DFT results

formula; system; method; remark; Bader charge on the reacting W atom in the transition state [e]; Bader charge on the reacting Si atom in the transition state [e]; Bader charge on the reacting H atom in the transition state [e]
bare W(110); "reaction SiH3(NSi2H6) → SiH2(NSi2H6)* + H* at a full inhibitor layer of (dimethylamino)trimethylsilane (bound by SiMe3(NMe2) → SiC5H14N* + ½ H2; 2.0 per nm²), 1.48 nm² cell"; r²SCAN+rVV10; the inhibitors move aside, over an unknown barrier; 0.22; 1.50; -0.45